Simulation summary

DFT-PBEsol run on diffusion of Ti along the (10-12)[1-210] symmetric tilt GB in hcp Ru (remark: the same calculation in r2SCAN missed its lab check) finished: migration energy of the Ti–vacancy pair on Ru sites along [1-210] = 2.28 eV, migration energy of the Ti–vacancy pair on Ru sites along [10-1-1] = 2.83 eV, diffusion barrier of the Ti interstitial or interstitialcy along [1-210] = 0.53 eV